strained cells' stresses (r²SCAN) predicts that Mg2Zn3SeS4 (I-4m2) has a longitudinal modulus, as AMSET was given it of 103 GPa.
strained cells' stresses (r²SCAN) gives Cu2MgSiS4 (Pmn21) a longitudinal modulus, as AMSET was given it of 122 GPa.
strained cells' stresses (r²SCAN) gives Mg₃CdS₄ (P4̄3m) a longitudinal modulus, as AMSET was given it of 86 GPa.